Simulation summary

RPBE-D3(0) on r2SCAN+rVV10 geometries run on free-standing porous graphene (one hexagon of six atoms removed, all 6 edge atoms singly H-terminated) with one H2 molecule on it (remark: r2SCAN+rVV10 missed its lab check on the few such cases measured; partly strain, at r2SCAN+rVV10's lattice constant) finished: energy relative to the free gas (at the transition state for passing through) = 0.54 eV, barrier to pass through the sheet from its physisorption well = 0.63 eV